First-principles data

Calculations on a neutral cadmium-on-mercury antisite defect (CdHg) in Cd₂HgSe₃ (P2₁) (24-atom simulation cell, with respect to the elemental phases) with GAM (remark: doubtful: it includes the strain energy of another functional's geometry) yield a defect formation energy of -1.02 eV.
Calculations on a neutral vacant zinc site (VZn) in Zr₂MnZn (P4/mmm) (32-atom simulation cell, with respect to the elemental phases) with r2SCAN meta-GGA yield a defect formation energy of 1.57 eV.